Calculated properties

delafossite YCuO2 (space group R-3m, #166), -2% uniaxial strain along [11-20] | r2SCAN+D3(BJ) | min. optical phonon freq. at Γ (imag. as negative) 126.5 cm-1 | mean high-frequency relative permittivity 4.671 | mean long-wavelength refractive index 2.161
Cl3 Na1 Zn1 (space group R-3, #148) | SCAN (remark: doubtful: it includes the strain energy of another functional's geometry) | formation energy per atom -1.60 eV/atom